Calculated properties

Si: silicon with 2 P added and 1 Si removed, structure 40f293
functional: DFT-r2SCAN
energy from the start: -0.58 eV